Calculated properties

- cubic Al$_3$GaSb$_4$ [P$\bar{4}$3m, #215], under biaxial strain of +2% in the (001) plane: PET-OMAD-S (machine-learned potential) E(ε) − E(0) 5.443 meV atom⁻¹, ⟨σ$_∥$⟩ (tension positive) 1.516 GPa
- β-quartz silicon dioxide, under uniaxial strain of +0.5% in the [0001] direction: PBE E(ε) − E(0) 0.110 meV atom⁻¹, applied uniaxial stress (σ > 0 for tension) 0.503 GPa